Task: estimate the DFT-r2SCAN result for cubic Cu1 Nb1 Ni1 Zn1 in F-43m (remark: metallic, and in good metals electrons carry most of the heat).
Answer: K/μ 3.19, compressional wave velocity 5.42 km s⁻¹, transverse acoustic velocity 2.55 km s⁻¹, Debye-averaged speed of sound 2.87 km s⁻¹, TD 362 K and κ_min 1.0 W/m-K